First-principles data

We ran r²SCAN on AlSnS2 (I4/mcm) and found that its formation energy is -0.79 eV per atom.
We ran r²SCAN on Ti4GeC2 (Cmcm) and found that its formation energy is -0.88 eV per atom.
We ran r²SCAN on La3AgSn3 (C2/m) and found that its formation energy is -0.81 eV per atom.
When Fe2Rh6Pd (C2/m) is calculated with r²SCAN, the formation energy is -0.05 eV per atom.